HSE06 on r2SCAN geometries run on amorphous InGaZnO4 of low density (5.53 g/cm³), H atom (of a hydroxyl; nearest O at 0.967 and 2.46 Å; its O has Ga at 1.98 Å (which has 5 O), Zn at 2.04 Å (5 O), Ga at 2.26 Å (5 O)) at interstitial H (charge +1; as a hydroxyl; nearest metals Zn at 2.4 Å, Ga at 2.6 Å, Ga at 2.6 Å, In at 3.1 Å and Zn at 3.2 Å) (remark: such values missed their lab check, which had only other elements; a learned potential made the glass) finished: quadrupole coupling C_Q of ²H = 0.300 MHz, field-gradient asymmetry η = 0.03
LAK on r2SCAN geometries run on amorphous phase of In-Ga-Zn-O with 2:1:1 cation stoichiometry, H atom (of a hydroxyl; nearest O at 0.968 and 2.67 Å; its O has In at 2.13 Å (which has 4 O), In at 2.39 Å (6 O), In at 2.57 Å (6 O)) at interstitial H (charge +1; as a hydroxyl; nearest metals In at 2.6 Å, In at 2.8 Å, In at 2.8 Å, In at 3.0 Å and Ga at 3.1 Å) (remark: such values missed their lab check, which had only other elements; a learned potential made the glass) finished: quadrupole coupling C_Q of ²H = 0.299 MHz, field-gradient asymmetry η = 0.06
r²SCAN run on amorphous phase of In-Ga-Zn-O with 3:1:2 cation stoichiometry, H atom (neighbours In at 1.85 Å (which has 4 O), In at 2.04 Å (5 O); nearest O at 2.71 and 2.75 Å) at an O vacancy holding two H (charge 0; as two H on metals; the missing O was bonded to 2 In, 1 Ga and 1 Zn; nearest metals In at 2.1 Å, In at 2.1 Å, Ga at 2.3 Å, Zn at 2.8 Å and Ga at 3.3 Å) (remark: such values missed their lab check, which had only other elements; a learned potential made the glass; includes a lasting rearrangement of the glass) finished: quadrupole coupling C_Q of ²H = 0.057 MHz, field-gradient asymmetry η = 0.19
LAK on r2SCAN geometries run on amorphous phase of In-Ga-Zn-O with 4:2:3 cation stoichiometry, H atom (neighbours Zn at 1.70 Å (which has 3 O), Zn at 1.71 Å (3 O); nearest O at 2.70 and 2.88 Å) at an O vacancy holding one H (charge +1; as H on metal; the missing O was bonded to 1 In, 1 Ga and 2 Zn; nearest metals Zn at 1.8 Å, Zn at 2.1 Å, In at 2.5 Å, Ga at 2.9 Å and Zn at 3.4 Å) (remark: such values missed their lab check, which had only other elements; a learned potential made the glass) finished: quadrupole coupling C_Q of ²H = 0.081 MHz, field-gradient asymmetry η = 0.06
r²SCAN run on amorphous phase of In-Ga-Zn-O with 3:1:1 cation stoichiometry, H atom (of a hydroxyl; nearest O at 0.981 and 1.73 Å; its O has In at 2.23 Å (which has 6 O), In at 2.31 Å (6 O), In at 2.32 Å (7 O)) at interstitial H (charge -1; as a hydroxyl; nearest metals In at 2.5 Å, In at 2.6 Å, In at 2.7 Å, Zn at 2.8 Å and In at 2.8 Å) (remark: such values missed their lab check, which had only other elements; a learned potential made the glass; metals trap two of the electrons, and in HSE06 such forms are almost never as stable as charge +1; includes a lasting rearrangement of the glass) finished: quadrupole coupling C_Q of ²H = 0.240 MHz, field-gradient asymmetry η = 0.01
r²SCAN run on amorphous In-Ga-Zn oxide (In:Ga:Zn = 1:3:2), H atom (of a hydroxyl; nearest O at 0.967 and 2.35 Å; its O has Zn at 2.03 Å (which has 5 O), In at 2.11 Å (6 O), Zn at 2.23 Å (6 O)) at interstitial H (charge +1; as a hydroxyl; nearest metals Zn at 2.4 Å, In at 2.4 Å, Zn at 2.5 Å, Zn at 2.7 Å and Zn at 2.7 Å) (remark: such values missed their lab check, which had only other elements; a learned potential made the glass) finished: quadrupole coupling C_Q of ²H = 0.297 MHz, field-gradient asymmetry η = 0.05